Q: What does r2SCAN+rVV10 give for the band of the symmetric C-H stretch of CH3 bonded to Si (3 modes per cell) at the reacting site after the step O-H* + SiMe3(NMe2) → O-SiMe3* + HNMe2 on OH-terminated α-cristobalite SiO2(101) with 4.9 single Si-OH groups per nm² (1.6 nm² surface cell) (remark: such values missed their lab check in r2SCAN+rVV10; the product may have lower forms)?
A: The minimum harmonic wavenumber among the band's modes is 2999 cm^-1 and the harmonic frequency ω of the band's highest-frequency mode is 3013 cm^-1.